Computed values

single Pt adatom on single-layer WSe2 with its in-plane lattice constant expanded by 3% in both directions by r2SCAN+rVV10 => distance to the nearest Se atom (at its lowest site) 2.41 Å, height above the clean surface's outermost atom (at its lowest site) 1.17 Å, Bader charge (at its lowest site) -0.17 e, magnitude of its Hirshfeld spin moment (at its lowest site) 0.00 μB
single N adatom on one-layer MoSe2 by r2SCAN+rVV10 => distance to the nearest Se atom (at the easiest hop's saddle) 1.76 Å, height above the clean surface's outermost atom (at the easiest hop's saddle) 0.11 Å, Bader charge (at the easiest hop's saddle) -1.05 e, magnitude of its Hirshfeld spin moment (at the easiest hop's saddle) 0.46 μB